DFT results

r²SCAN ΔSCF on r²SCAN+rVV10 geometries run on β-Si₃N₄(0001) (6.0 NH₂/nm², 6.0 NH/nm²), surface N atom (bonded to 2 H and Si, and to Zn of the adsorbate; level with the adsorbate-free surface's top heavy atom) beside intact adsorbed ZnMe2, surface concentration Γ = 0.67 nm⁻² (remark: its lab check passed, but had no case like this) finished: core-level N 1s binding energy (from the vacuum level of the adsorbate-free surface, calibrated to one measured line) = 402.47 eV, core-level N 1s binding-energy shift (relative to the substrate's own line) = 2.05 eV, initial-state part of the N 1s shift (relative to the substrate's own line) = 1.32 eV, final-state (screening) part of the N 1s shift (relative to the substrate's own line) = 0.73 eV
PBEsol ΔSCF on r²SCAN+rVV10 geometries run on (101) face of alpha-cristobalite SiO₂ carrying 4.9 hydroxyls per square nanometre as single silanols, N atom (in C8H18MoN2; bonded to C and Mo; accepting an H bond from O; one of 2 alike) of the adsorbed product of the step O-Mo(NtBu)2(NMe2)* + H → O-Mo(NtBu)2* + HNMe2 (earlier: Mo(NtBu)2(NMe2)2 binds at O-H and loses NMe2 as HNMe2), surface concentration Γ = 0.61 nm⁻² (remark: its lab check passed, but had no case like this; the product may have lower forms) finished: core-level N 1s binding energy (from the vacuum level of the adsorbate-free surface, calibrated to one measured line) = 403.05 eV